Relaxed structures from a DFT study of these cases:
- the reaction Sn(HCOO)2* + F* + HCOOH(g) → Sn(HCOO)3* + HF(g) at a top Sn atom (originally bonded to 6 F) on SnF4(001)
- the reaction Sn(HCOO)3* + F* → Sn vacancy + SnF(HCOO)3(g) at a top Sn atom (originally bonded to 6 F) on SnF4(001)
- the reaction Sn* + 4 F* → Sn vacancy + SnF4(g) at a top Sn atom (originally bonded to 6 F) on SnF4(001)
- the reaction Sn* + 4 F* + 3 HCOOH(g) → Sn vacancy + SnF(HCOO)3(g) + 3 HF(g) at a top Sn atom (originally bonded to 6 F) on SnF4(001)
- the etch reaction SnF4(s) + 3 HCOOH(g) → SnF(HCOO)3(g) + 3 HF(g) of bulk SnF4 (I4/mmm)
- a top Sn atom (originally bonded to 6 F) carrying 2 HCOO (the surface has 2 F fewer) on SnF4(001)
- a top Sn atom (originally bonded to 6 F) carrying 3 HCOO (the surface has 3 F fewer) on SnF4(001)

They can include metastable forms and reference structures, such as a clean host or a free molecule. Learned potentials proposed many of the starting structures, and made any amorphous part.

A slab (C3F117H3O6Sn30), relaxed in r2SCAN+rVV10 with the first 40 atoms held:
159
Lattice="12.8433 0 0 0.0001 12.8432 0 0 0 30" pbc="T T F"
F 6.421 -0.001 6
F 2.568 1.284 6
F 11.558 2.568 6
F 7.705 3.852 6
F 3.853 5.136 6
F 0 6.421 6
F 8.99 7.705 6
F 5.137 8.99 6
F 1.284 10.274 6
F 10.274 11.558 6
Sn 6.421 -0.001 7.871
F 4.495 0.642 7.851
F 10.916 0.641 7.852
Sn 2.568 1.284 7.872
F 0.641 1.926 7.852
F 7.064 1.926 7.851
Sn 11.558 2.568 7.872
F 3.21 3.21 7.852
F 9.632 3.211 7.852
Sn 7.705 3.852 7.872
F 5.779 4.495 7.852
F 12.201 4.494 7.852
Sn 3.852 5.137 7.872
F 1.926 5.779 7.852
F 8.348 5.779 7.852
Sn -0.001 6.421 7.871
F 4.495 7.063 7.851
F 10.916 7.063 7.852
Sn 8.99 7.705 7.872
F 0.642 8.347 7.852
F 7.063 8.348 7.852
Sn 5.137 8.989 7.872
F 3.21 9.632 7.852
F 9.633 9.632 7.852
Sn 1.284 10.274 7.872
F 5.779 10.916 7.852
F 12.201 10.916 7.852
Sn 10.274 11.558 7.872
F 1.927 12.2 7.852
F 8.348 12.2 7.852
F 6.422 -0.001 9.759
F 12.836 0 9.798
F 2.571 1.286 9.762
F 5.143 2.56 9.814
F 11.553 2.567 9.761
F 7.702 3.843 9.761
F 1.275 3.859 9.798
F 3.855 5.135 9.761
F 10.266 5.123 9.824
F 6.425 6.417 9.815
F 12.84 6.42 9.761
F 2.573 7.706 9.81
F 8.992 7.702 9.761
F 5.141 8.994 9.762
F 11.566 8.993 9.802
F 1.286 10.281 9.761
F 7.698 10.276 9.818
F 3.869 11.563 9.821
F 10.27 11.562 9.762
F 8.984 1.286 9.855
Sn 0.001 0.003 11.687
F 4.541 0.631 11.73
F 10.916 0.643 11.718
Sn 8.988 1.278 11.745
F 0.623 1.939 11.687
Sn 5.131 2.576 11.703
F 3.21 3.236 11.677
F 9.606 3.21 11.744
Sn 1.28 3.86 11.688
F 5.805 4.484 11.703
F 12.193 4.489 11.706
Sn 10.27 5.134 11.714
F 8.338 5.745 11.718
F 1.918 5.785 11.697
Sn 6.419 6.42 11.706
F 4.49 7.045 11.694
F 10.919 7.059 11.691
Sn 2.574 7.709 11.7
F 7.072 8.337 11.694
F 0.645 8.351 11.686
Sn 11.564 8.987 11.692
F 3.221 9.633 11.686
F 9.646 9.639 11.681
Sn 7.712 10.262 11.707
F 12.197 10.923 11.708
Sn 3.856 11.556 11.711
F 1.934 12.223 11.684
F 8.305 12.206 11.736
F 7.042 1.879 11.757
F 5.802 10.964 11.751
F 0.015 0.038 13.575
F 8.96 1.226 13.634
F 2.597 1.363 13.562
F 5.11 2.587 13.589
F 1.267 3.86 13.578
F 10.271 5.124 13.603
F 6.443 6.381 13.592
F 12.824 6.447 13.648
F 2.54 7.706 13.587
F 9.021 7.673 13.614
F 5.123 8.966 13.586
F 11.563 8.989 13.581
F 7.758 10.245 13.589
F 1.34 10.293 13.584
F 3.856 11.599 13.598
F 11.49 2.581 13.695
F 3.872 5.168 13.656
F 10.231 11.589 13.678
F 7.658 3.645 13.81
Sn 2.589 1.393 15.447
F 12.261 10.936 15.407
F 0.652 1.973 15.541
Sn 3.874 5.271 15.544
F 8.369 5.697 15.513
F 1.925 5.851 15.54
Sn 0.004 6.473 15.536
F 4.532 7.171 15.516
Sn 8.968 7.645 15.503
F 7.07 8.288 15.522
Sn 5.207 9.159 15.482
F 3.211 9.621 15.532
Sn 1.345 10.342 15.474
F 5.943 10.928 15.457
F 1.943 12.303 15.46
F 10.973 0.631 15.632
F 4.579 0.993 15.605
Sn 11.548 2.586 15.581
F 3.12 3.353 15.583
F 5.762 4.521 15.632
F 12.184 4.526 15.584
F 10.912 7.064 15.58
F 0.639 8.418 15.579
F 9.647 9.587 15.578
Sn 10.32 11.531 15.565
F 9.585 3.126 15.732
Sn 7.649 3.765 15.692
O 8.427 12.213 16.042
F 6.926 1.918 16.148
C 7.899 11.699 17.067
F 2.605 1.321 17.345
O 4.21 11.903 17.3
F 3.832 5.352 17.421
F 0.018 6.467 17.411
F 8.948 7.673 17.384
F 5.179 9.021 17.374
F 1.338 10.442 17.356
F 10.639 11.37 17.43
Sn 5.512 0.793 17.457
F 11.631 2.585 17.454
F 7.706 4.121 17.547
H 8.291 10.77 17.496
O 6.935 12.198 17.697
O 4.911 2.764 17.884
C 3.962 11.957 18.54
C 5.809 2.876 18.789
O 6.586 1.913 18.989
H 3.296 11.221 18.994
O 4.498 0.029 19.222
H 5.865 3.797 19.368

A slab (C3F117H3O6Sn30), relaxed in r2SCAN+rVV10 with the first 40 atoms held:
159
Lattice="12.8433 0 0 0.0001 12.8432 0 0 0 30" pbc="T T F"
F 6.421 -0.001 6
F 2.568 1.284 6
F 11.558 2.568 6
F 7.705 3.852 6
F 3.853 5.136 6
F 0 6.421 6
F 8.99 7.705 6
F 5.137 8.99 6
F 1.284 10.274 6
F 10.274 11.558 6
Sn 6.421 -0.001 7.871
F 4.495 0.642 7.851
F 10.916 0.641 7.852
Sn 2.568 1.284 7.872
F 0.641 1.926 7.852
F 7.064 1.926 7.851
Sn 11.558 2.568 7.872
F 3.21 3.21 7.852
F 9.632 3.211 7.852
Sn 7.705 3.852 7.872
F 5.779 4.495 7.852
F 12.201 4.494 7.852
Sn 3.852 5.137 7.872
F 1.926 5.779 7.852
F 8.348 5.779 7.852
Sn -0.001 6.421 7.871
F 4.495 7.063 7.851
F 10.916 7.063 7.852
Sn 8.99 7.705 7.872
F 0.642 8.347 7.852
F 7.063 8.348 7.852
Sn 5.137 8.989 7.872
F 3.21 9.632 7.852
F 9.633 9.632 7.852
Sn 1.284 10.274 7.872
F 5.779 10.916 7.852
F 12.201 10.916 7.852
Sn 10.274 11.558 7.872
F 1.927 12.2 7.852
F 8.348 12.2 7.852
F 6.421 0.006 9.76
F 2.572 1.277 9.76
F 8.983 1.275 9.784
F 11.564 2.564 9.761
F 1.302 3.852 9.817
F 7.701 3.852 9.763
F 3.851 5.131 9.762
F 10.275 5.14 9.793
F 0.01 6.423 9.761
F 6.395 6.413 9.779
F 2.574 7.689 9.816
F 8.983 7.714 9.759
F 5.129 8.988 9.762
F 11.563 8.988 9.808
F 1.293 10.275 9.761
F 7.682 10.304 9.818
F 10.267 11.564 9.762
F 0.008 12.837 9.798
F 5.131 2.555 9.862
F 3.872 11.573 9.885
F 8.368 5.824 11.646
F 7.034 8.357 11.649
F 10.916 0.642 11.674
Sn 8.99 1.283 11.672
F 0.665 1.909 11.705
F 7.068 1.911 11.718
F 3.191 3.147 11.729
F 9.647 3.207 11.677
Sn 1.281 3.847 11.706
F 5.756 4.509 11.718
F 12.205 4.517 11.657
Sn 10.278 5.139 11.684
F 1.956 5.763 11.741
Sn 6.425 6.422 11.667
F 10.925 7.066 11.696
Sn 2.561 7.703 11.705
F 0.632 8.342 11.705
Sn 11.553 8.992 11.7
F 3.199 9.627 11.705
F 9.628 9.629 11.662
Sn 7.7 10.27 11.708
F 12.218 10.909 11.679
F 1.933 12.237 11.741
F 8.3 12.212 11.74
Sn 12.841 12.838 11.688
F 4.524 0.631 11.809
Sn 5.136 2.568 11.753
F 4.48 7.027 11.755
F 5.789 10.949 11.792
Sn 3.85 11.556 11.776
F 7.812 4.002 13.542
F 6.501 6.485 13.549
F 12.813 -0.001 13.577
F 9.011 1.265 13.559
F 5.268 2.582 13.632
F 11.601 2.63 13.619
F 1.176 3.839 13.585
F 10.304 5.171 13.574
F 2.516 7.743 13.591
F 11.542 9.013 13.592
F 7.731 10.184 13.592
F 10.273 11.506 13.557
F 12.842 6.42 13.725
F 9.047 7.781 13.691
F 5.101 9.002 13.694
F 1.19 10.329 13.728
F 3.764 11.495 13.656
F 3.759 4.704 13.801
F 2.798 1.376 13.928
F 6.178 12.832 14.285
F 4.354 6.786 15.238
F 7.256 2.064 15.342
F 10.809 0.706 15.371
Sn 7.786 3.993 15.433
Sn 10.166 11.65 15.435
F 8.186 11.946 15.445
Sn 11.624 2.576 15.506
F 9.711 3.321 15.53
F 5.957 4.841 15.49
Sn 4.98 8.637 15.543
F 0.562 1.646 15.647
F 8.556 5.832 15.641
Sn 0.064 6.432 15.611
F 10.949 7.107 15.648
Sn 9.026 7.783 15.576
F 7.018 8.194 15.603
F 0.546 8.412 15.632
Sn 1.223 10.327 15.612
F 12.29 4.473 15.687
Sn 3.841 4.803 15.689
F 1.993 5.878 15.662
F 3.11 9.514 15.657
F 9.703 9.706 15.71
F 12.087 11.027 15.71
F 1.878 12.233 15.696
Sn 2.641 1.309 15.808
F 2.367 3.363 15.825
F 4.364 0.224 16.06
Sn 6.546 0.333 16.121
O 5.672 10.506 16.145
O 4.671 2.837 16.324
F 7.664 3.881 17.32
C 5.994 10.706 17.349
O 8.396 0.771 17.362
F 11.441 2.403 17.378
F 4.866 8.196 17.392
O 10.046 12.045 17.419
C 5.204 2.607 17.457
F 3.931 5.228 17.526
F 12.84 6.445 17.488
F 8.954 7.868 17.456
F 1.205 10.313 17.491
F 2.506 1.344 17.689
O 5.916 1.6 17.674
O 6.443 11.827 17.698
C 9.336 0.171 17.894
H 5.895 9.923 18.104
H 5.046 3.306 18.282
H 9.649 0.472 18.901

A slab (C3F117H3O6Sn30), relaxed in r2SCAN+rVV10 with the first 40 atoms held:
159
Lattice="12.8433 0 0 0.0001 12.8432 0 0 0 30" pbc="T T F"
F 6.421 -0.001 6
F 2.568 1.284 6
F 11.558 2.568 6
F 7.705 3.852 6
F 3.853 5.136 6
F 0 6.421 6
F 8.99 7.705 6
F 5.137 8.99 6
F 1.284 10.274 6
F 10.274 11.558 6
Sn 6.421 -0.001 7.871
F 4.495 0.642 7.851
F 10.916 0.641 7.852
Sn 2.568 1.284 7.872
F 0.641 1.926 7.852
F 7.064 1.926 7.851
Sn 11.558 2.568 7.872
F 3.21 3.21 7.852
F 9.632 3.211 7.852
Sn 7.705 3.852 7.872
F 5.779 4.495 7.852
F 12.201 4.494 7.852
Sn 3.852 5.137 7.872
F 1.926 5.779 7.852
F 8.348 5.779 7.852
Sn -0.001 6.421 7.871
F 4.495 7.063 7.851
F 10.916 7.063 7.852
Sn 8.99 7.705 7.872
F 0.642 8.347 7.852
F 7.063 8.348 7.852
Sn 5.137 8.989 7.872
F 3.21 9.632 7.852
F 9.633 9.632 7.852
Sn 1.284 10.274 7.872
F 5.779 10.916 7.852
F 12.201 10.916 7.852
Sn 10.274 11.558 7.872
F 1.927 12.2 7.852
F 8.348 12.2 7.852
F 6.421 0.006 9.76
F 2.572 1.277 9.76
F 8.982 1.275 9.783
F 11.563 2.564 9.761
F 1.302 3.852 9.817
F 7.702 3.852 9.763
F 3.851 5.131 9.762
F 10.275 5.14 9.792
F 0.01 6.423 9.761
F 6.394 6.412 9.778
F 2.574 7.689 9.815
F 8.983 7.713 9.759
F 5.129 8.988 9.762
F 11.563 8.988 9.808
F 1.292 10.274 9.761
F 7.682 10.304 9.818
F 10.267 11.563 9.762
F 0.009 12.837 9.798
F 5.131 2.556 9.862
F 3.871 11.572 9.885
F 8.368 5.825 11.647
F 7.034 8.357 11.649
F 10.915 0.641 11.673
Sn 8.99 1.283 11.671
F 0.665 1.909 11.705
F 7.067 1.911 11.719
F 3.191 3.147 11.73
F 9.647 3.207 11.677
Sn 1.281 3.847 11.706
F 5.756 4.51 11.718
F 12.204 4.517 11.657
Sn 10.277 5.139 11.683
F 1.956 5.763 11.741
Sn 6.425 6.423 11.665
F 10.924 7.066 11.697
Sn 2.561 7.703 11.704
F 0.632 8.342 11.705
Sn 11.553 8.991 11.7
F 3.199 9.627 11.706
F 9.627 9.628 11.663
Sn 7.7 10.27 11.708
F 12.217 10.909 11.68
F 1.932 12.236 11.742
F 8.3 12.212 11.74
Sn 12.841 12.838 11.687
F 4.524 0.63 11.809
Sn 5.136 2.568 11.752
F 4.48 7.027 11.754
F 5.788 10.949 11.792
Sn 3.85 11.555 11.776
F 7.811 4.002 13.541
F 6.499 6.486 13.547
F 9.012 1.265 13.558
F 5.267 2.581 13.632
F 11.6 2.628 13.618
F 1.177 3.838 13.585
F 10.304 5.168 13.573
F 2.516 7.742 13.59
F 11.543 9.014 13.592
F 7.73 10.185 13.592
F 10.272 11.505 13.557
F 12.812 12.842 13.576
F 12.841 6.419 13.722
F 9.046 7.78 13.684
F 5.102 9.002 13.693
F 1.19 10.328 13.727
F 3.764 11.495 13.656
F 3.76 4.705 13.801
F 2.794 1.371 13.925
F 6.177 12.833 14.285
F 4.352 6.787 15.238
F 7.26 2.064 15.341
F 10.809 0.706 15.371
Sn 7.785 3.994 15.432
Sn 10.164 11.65 15.435
F 8.185 11.946 15.445
Sn 11.621 2.575 15.505
F 9.711 3.322 15.531
F 5.96 4.848 15.488
Sn 4.98 8.638 15.542
F 0.561 1.646 15.646
F 8.558 5.831 15.638
Sn 0.065 6.429 15.609
F 10.95 7.106 15.643
Sn 9.027 7.782 15.569
F 7.018 8.192 15.601
F 0.547 8.409 15.63
Sn 1.222 10.324 15.611
F 12.289 4.472 15.686
Sn 3.845 4.803 15.689
F 1.992 5.873 15.662
F 3.11 9.515 15.657
F 9.7 9.706 15.708
F 12.086 11.025 15.709
F 1.876 12.23 15.697
Sn 2.637 1.305 15.804
F 2.374 3.358 15.822
F 4.362 0.228 16.058
Sn 6.546 0.335 16.12
O 5.675 10.506 16.143
O 4.684 2.843 16.325
F 7.66 3.881 17.319
C 6 10.705 17.346
O 8.399 0.773 17.361
F 11.44 2.402 17.377
F 8.954 7.867 17.449
F 4.866 8.198 17.391
O 10.046 12.044 17.419
C 5.208 2.608 17.459
F 3.93 5.229 17.526
F 12.84 6.442 17.486
F 1.2 10.309 17.489
F 2.508 1.345 17.686
O 5.916 1.598 17.676
O 6.447 11.826 17.695
C 9.337 0.172 17.895
H 5.905 9.921 18.1
H 5.045 3.302 18.287
H 9.65 0.47 18.902

A slab (C3F117H3O6Sn30), relaxed in r2SCAN+rVV10 with the first 40 atoms held:
159
Lattice="12.8433 0 0 0.0001 12.8432 0 0 0 30" pbc="T T F"
F 6.421 -0.001 6
F 2.568 1.284 6
F 11.558 2.568 6
F 7.705 3.852 6
F 3.853 5.136 6
F 0 6.421 6
F 8.99 7.705 6
F 5.137 8.99 6
F 1.284 10.274 6
F 10.274 11.558 6
Sn 6.421 -0.001 7.871
F 4.495 0.642 7.851
F 10.916 0.641 7.852
Sn 2.568 1.284 7.872
F 0.641 1.926 7.852
F 7.064 1.926 7.851
Sn 11.558 2.568 7.872
F 3.21 3.21 7.852
F 9.632 3.211 7.852
Sn 7.705 3.852 7.872
F 5.779 4.495 7.852
F 12.201 4.494 7.852
Sn 3.852 5.137 7.872
F 1.926 5.779 7.852
F 8.348 5.779 7.852
Sn -0.001 6.421 7.871
F 4.495 7.063 7.851
F 10.916 7.063 7.852
Sn 8.99 7.705 7.872
F 0.642 8.347 7.852
F 7.063 8.348 7.852
Sn 5.137 8.989 7.872
F 3.21 9.632 7.852
F 9.633 9.632 7.852
Sn 1.284 10.274 7.872
F 5.779 10.916 7.852
F 12.201 10.916 7.852
Sn 10.274 11.558 7.872
F 1.927 12.2 7.852
F 8.348 12.2 7.852
F 0.009 0.019 9.791
F 2.568 1.28 9.762
F 8.972 1.28 9.85
F 11.55 2.571 9.763
F 1.296 3.835 9.782
F 7.697 3.86 9.761
F 3.859 5.132 9.761
F 10.253 5.153 9.77
F 6.441 6.433 9.803
F 12.835 6.42 9.761
F 2.586 7.705 9.796
F 8.987 7.704 9.762
F 5.145 8.988 9.761
F 11.54 8.985 9.786
F 1.288 10.279 9.761
F 10.279 11.561 9.761
F 6.424 12.837 9.759
F 5.137 2.536 9.871
F 7.714 10.263 9.879
F 3.856 11.571 9.851
F 12.205 4.496 11.627
F 0.653 8.346 11.641
F 10.914 0.625 11.703
Sn 8.99 1.289 11.741
F 0.64 1.926 11.724
F 3.194 3.183 11.715
F 9.558 3.238 11.669
Sn 1.285 3.856 11.671
F 5.781 4.485 11.68
Sn 10.28 5.136 11.656
F 1.939 5.775 11.664
Sn 6.419 6.414 11.69
F 4.496 7.062 11.697
F 10.875 7.082 11.708
Sn 2.57 7.703 11.687
Sn 11.567 8.993 11.674
F 3.235 9.618 11.708
F 9.647 9.658 11.727
F 5.787 10.931 11.734
F 12.229 10.913 11.658
Sn 3.856 11.552 11.742
F 1.936 12.218 11.719
Sn 0.003 12.842 11.679
F 4.537 0.621 11.794
F 7.041 1.874 11.788
Sn 5.132 2.564 11.763
F 8.361 5.811 11.758
F 7.074 8.339 11.76
Sn 7.711 10.271 11.771
F 8.336 12.211 11.757
F 11.362 2.604 13.55
F 10.354 5.109 13.536
F 8.988 1.278 13.628
F 5.089 2.616 13.646
F 1.249 3.875 13.558
F 6.357 6.325 13.573
F 0.044 6.431 13.606
F 2.56 7.708 13.578
F 11.683 8.989 13.553
F 3.884 11.51 13.627
F 0.007 12.815 13.568
F 3.757 5.125 13.683
F 5.233 8.913 13.735
F 1.36 10.266 13.671
F 7.619 10.427 13.652
F 10.38 11.461 13.678
F 2.664 1.225 13.777
F 7.62 3.781 13.752
F 8.897 8.186 13.832
F 6.307 0.322 14.946
F 0.461 1.956 15.207
F 8.568 5.959 15.15
Sn 11.421 2.623 15.439
F 10.85 7.028 15.397
F 10.869 0.661 15.535
F 12.199 4.489 15.524
Sn 12.747 6.45 15.492
Sn 2.319 1.325 15.632
F 3.008 3.228 15.639
F 9.591 3.436 15.65
Sn 7.68 4.239 15.587
F 5.682 4.587 15.59
Sn 3.725 5.116 15.571
F 1.822 5.783 15.631
F 0.611 8.368 15.575
Sn 5.214 8.828 15.623
F 3.304 9.557 15.621
Sn 1.405 10.225 15.558
Sn 10.476 11.501 15.566
F 2.05 12.15 15.645
F 8.552 12.102 15.583
F 4.241 7.06 15.662
F 6.862 7.681 15.676
Sn 8.987 7.909 15.706
F 10.39 9.492 15.72
F 5.704 10.79 15.749
F 12.454 11.167 15.66
O 7.259 2.388 16.408
O 4.132 0.819 16.454
O 8.054 9.647 16.515
Sn 6.786 12.328 16.576
F 11.478 2.545 17.32
F 1.657 1.431 17.415
C 7.898 2.004 17.429
F 7.757 4.86 17.384
F 12.683 6.471 17.37
F 1.435 10.204 17.441
F 3.777 5.038 17.451
F 9.22 7.393 17.51
F 5.258 8.87 17.515
F 10.37 11.566 17.457
C 4.196 0.279 17.595
C 7.939 9.949 17.733
O 7.844 0.807 17.804
H 8.51 2.696 18.016
O 5.249 12.552 17.972
O 7.407 11.038 18.071
H 3.343 0.297 18.279
H 8.295 9.28 18.519

A slab (C3F117H3O6Sn30), relaxed in r2SCAN+rVV10 with the first 40 atoms held:
159
Lattice="12.8433 0 0 0.0001 12.8432 0 0 0 30" pbc="T T F"
F 6.421 -0.001 6
F 2.568 1.284 6
F 11.558 2.568 6
F 7.705 3.852 6
F 3.853 5.136 6
F 0 6.421 6
F 8.99 7.705 6
F 5.137 8.99 6
F 1.284 10.274 6
F 10.274 11.558 6
Sn 6.421 -0.001 7.871
F 4.495 0.642 7.851
F 10.916 0.641 7.852
Sn 2.568 1.284 7.872
F 0.641 1.926 7.852
F 7.064 1.926 7.851
Sn 11.558 2.568 7.872
F 3.21 3.21 7.852
F 9.632 3.211 7.852
Sn 7.705 3.852 7.872
F 5.779 4.495 7.852
F 12.201 4.494 7.852
Sn 3.852 5.137 7.872
F 1.926 5.779 7.852
F 8.348 5.779 7.852
Sn -0.001 6.421 7.871
F 4.495 7.063 7.851
F 10.916 7.063 7.852
Sn 8.99 7.705 7.872
F 0.642 8.347 7.852
F 7.063 8.348 7.852
Sn 5.137 8.989 7.872
F 3.21 9.632 7.852
F 9.633 9.632 7.852
Sn 1.284 10.274 7.872
F 5.779 10.916 7.852
F 12.201 10.916 7.852
Sn 10.274 11.558 7.872
F 1.927 12.2 7.852
F 8.348 12.2 7.852
F 0.003 0.001 9.81
F 6.422 -0.001 9.759
F 2.574 1.28 9.762
F 8.98 1.289 9.826
F 5.148 2.55 9.838
F 11.555 2.568 9.761
F 1.284 3.848 9.817
F 7.707 3.849 9.762
F 3.858 5.134 9.761
F 10.278 5.135 9.799
F -0.001 6.421 9.761
F 6.419 6.427 9.802
F 2.573 7.699 9.802
F 8.988 7.708 9.761
F 5.139 8.994 9.762
F 11.551 8.995 9.805
F 1.283 10.273 9.761
F 7.701 10.281 9.831
F 3.859 11.567 9.825
F 10.264 11.563 9.761
Sn 0.001 0.001 11.701
F 10.914 0.63 11.692
Sn 8.999 1.289 11.716
F 0.631 1.927 11.701
Sn 5.136 2.567 11.728
F 3.211 3.2 11.693
F 9.646 3.214 11.708
Sn 1.288 3.847 11.708
F 5.797 4.489 11.694
F 12.204 4.494 11.702
Sn 10.281 5.142 11.689
F 1.933 5.776 11.693
F 8.355 5.787 11.688
Sn 6.424 6.419 11.691
F 4.496 7.058 11.711
F 10.917 7.071 11.687
Sn 2.566 7.701 11.691
F 0.637 8.345 11.687
F 7.059 8.351 11.707
Sn 11.557 8.994 11.696
F 3.21 9.624 11.687
F 9.631 9.648 11.708
Sn 7.703 10.275 11.721
F 12.179 10.922 11.691
F 5.789 10.961 11.737
Sn 3.844 11.554 11.714
F 1.922 12.198 11.699
F 8.299 12.222 11.741
F 4.542 0.62 11.761
F 7.057 1.881 11.757
F 2.54 1.31 13.624
F 9.019 1.272 13.606
F 5.162 2.567 13.613
F 7.746 3.828 13.619
F 1.285 3.883 13.594
F 3.872 5.064 13.627
F 10.289 5.176 13.576
F 0.017 6.445 13.637
F 6.45 6.412 13.579
F 2.561 7.71 13.581
F 8.996 7.756 13.638
F 5.153 9.029 13.637
F 11.537 9 13.587
F 1.221 10.248 13.618
F 7.678 10.309 13.611
F 3.831 11.516 13.599
F 12.813 12.8 13.587
F 11.591 2.519 13.663
F 10.172 11.59 13.671
F 4.511 7.016 15.4
F 4.494 0.553 15.538
Sn 2.702 1.228 15.523
F 0.727 1.911 15.532
F 9.768 3.323 15.502
Sn 7.791 3.808 15.507
F 12.265 4.49 15.534
Sn 3.907 5.088 15.518
F 8.367 5.78 15.535
Sn 0.034 6.41 15.525
Sn 8.993 7.703 15.524
Sn 5.104 8.951 15.526
Sn 1.219 10.289 15.505
F 1.858 12.184 15.522
F 11.053 0.582 15.612
F 7.29 1.851 15.616
Sn 11.656 2.543 15.554
F 3.204 3.214 15.62
F 5.854 4.456 15.554
F 1.976 5.793 15.574
F 10.93 7.076 15.562
F 7.05 8.304 15.584
F 0.617 8.354 15.573
F 3.153 9.613 15.57
F 9.556 9.682 15.61
F 12.091 10.882 15.573
Sn 10.182 11.615 15.556
F 8.312 12.295 15.838
O 5.8 10.844 15.945
C 5.304 11.402 16.965
Sn 7.47 0.721 17.402
F 2.525 1.204 17.409
F 9.24 1.447 17.382
F 11.721 2.599 17.425
F 7.854 3.91 17.392
F 3.966 5.184 17.394
F 0.008 6.419 17.401
F 9.016 7.752 17.404
F 4.977 8.679 17.402
F 1.227 10.306 17.387
H 4.335 11.084 17.364
O 10.393 11.414 17.556
O 5.869 12.308 17.618
O 5.813 2.136 17.723
C 9.56 11.49 18.523
O 8.423 11.982 18.535
C 6.092 2.155 18.948
O 7.056 1.446 19.371
H 9.934 11.043 19.452
H 5.514 2.767 19.642

A slab (C3F117H3O6Sn30), relaxed in r2SCAN+rVV10 with the first 40 atoms held:
159
Lattice="12.8433 0 0 0.0001 12.8432 0 0 0 30" pbc="T T F"
F 6.421 -0.001 6
F 2.568 1.284 6
F 11.558 2.568 6
F 7.705 3.852 6
F 3.853 5.136 6
F 0 6.421 6
F 8.99 7.705 6
F 5.137 8.99 6
F 1.284 10.274 6
F 10.274 11.558 6
Sn 6.421 -0.001 7.871
F 4.495 0.642 7.851
F 10.916 0.641 7.852
Sn 2.568 1.284 7.872
F 0.641 1.926 7.852
F 7.064 1.926 7.851
Sn 11.558 2.568 7.872
F 3.21 3.21 7.852
F 9.632 3.211 7.852
Sn 7.705 3.852 7.872
F 5.779 4.495 7.852
F 12.201 4.494 7.852
Sn 3.852 5.137 7.872
F 1.926 5.779 7.852
F 8.348 5.779 7.852
Sn -0.001 6.421 7.871
F 4.495 7.063 7.851
F 10.916 7.063 7.852
Sn 8.99 7.705 7.872
F 0.642 8.347 7.852
F 7.063 8.348 7.852
Sn 5.137 8.989 7.872
F 3.21 9.632 7.852
F 9.633 9.632 7.852
Sn 1.284 10.274 7.872
F 5.779 10.916 7.852
F 12.201 10.916 7.852
Sn 10.274 11.558 7.872
F 1.927 12.2 7.852
F 8.348 12.2 7.852
F 2.568 1.272 9.761
F 11.558 2.564 9.762
F 1.291 3.843 9.809
F 7.693 3.848 9.761
F 3.852 5.131 9.762
F 10.252 5.121 9.814
F 0.008 6.426 9.761
F 6.422 6.406 9.825
F 2.581 7.713 9.82
F 8.987 7.717 9.762
F 5.144 8.996 9.762
F 11.596 8.995 9.774
F 1.296 10.287 9.762
F 7.694 10.282 9.758
F 3.864 11.55 9.818
F 10.27 11.562 9.762
F 6.415 12.834 9.76
F 12.838 12.84 9.803
F 8.967 1.286 9.859
F 5.121 2.565 9.859
F 10.92 7.061 11.645
F 9.666 9.666 11.623
Sn 7.737 10.249 11.643
Sn 12.827 0.003 11.691
F 4.518 0.616 11.743
F 10.892 0.64 11.696
F 0.648 1.922 11.721
F 3.177 3.152 11.748
F 9.585 3.225 11.735
Sn 1.272 3.857 11.698
F 5.777 4.484 11.737
F 12.192 4.502 11.67
Sn 10.272 5.135 11.706
F 1.944 5.774 11.687
F 8.347 5.779 11.721
Sn 6.424 6.409 11.716
F 4.505 7.053 11.714
Sn 2.582 7.696 11.711
F 7.053 8.346 11.681
F 0.678 8.398 11.713
Sn 11.578 8.976 11.663
F 3.236 9.627 11.715
F 12.222 10.907 11.721
Sn 3.837 11.551 11.706
F 1.93 12.232 11.717
F 8.292 12.202 11.74
Sn 8.976 1.288 11.751
F 7.032 1.883 11.754
Sn 5.119 2.567 11.75
F 5.81 10.936 11.758
F 11.529 8.963 13.54
F 7.799 10.221 13.535
F 12.748 0.033 13.566
F 8.915 1.274 13.634
F 5.122 2.493 13.631
F 1.228 3.89 13.577
F 10.28 5.199 13.59
F 6.433 6.422 13.601
F 0.036 6.5 13.644
F 2.608 7.697 13.592
F 3.951 11.566 13.594
F 11.46 2.677 13.672
F 3.846 5.005 13.719
F 9.024 7.821 13.656
F 7.631 3.816 13.805
F 5.149 8.987 13.784
F 1.597 10.529 13.824
F 10.166 11.662 13.807
F 2.629 1.017 14.002
H 6.096 11.226 14.023
C 6.023 11.562 15.044
F 12.246 10.627 15.308
O 6.19 12.784 15.263
F 0.58 2.13 15.536
F 8.383 5.894 15.458
Sn 0.066 6.598 15.537
F 10.969 7.192 15.55
Sn 9.052 7.809 15.548
F 0.744 8.492 15.528
F 10.986 0.76 15.607
Sn 11.533 2.738 15.566
F 9.614 3.356 15.639
F 12.199 4.662 15.583
Sn 3.768 4.998 15.614
F 1.969 5.927 15.576
F 4.597 6.871 15.559
F 7.093 8.306 15.632
F 2.75 3.284 15.673
Sn 7.696 4.001 15.688
F 5.691 4.32 15.684
Sn 5.122 8.805 15.682
F 9.647 9.747 15.71
Sn 1.423 10.487 15.709
Sn 10.547 11.616 15.662
F 3.178 9.373 15.75
F 0.973 12.505 15.824
Sn 2.37 1.211 15.864
O 5.801 10.739 15.978
F 4.396 1.577 16.106
F 7.271 2.06 16.091
O 3.209 11.929 16.425
O 8.709 12.242 16.413
Sn 5.968 0.828 17.117
F 11.513 2.712 17.444
F 0.036 6.592 17.412
F 9.052 7.745 17.426
F 7.78 4.336 17.531
F 3.793 5.08 17.487
F 11.141 11.538 17.467
F 5.08 8.674 17.565
F 1.217 10.266 17.568
C 3.719 11.714 17.572
C 8.444 12.132 17.644
F 2.188 1.357 17.732
O 4.662 12.374 18.069
H 3.322 10.89 18.172
O 7.409 12.633 18.154
H 9.117 11.596 18.318
F 5.822 2.183 18.412
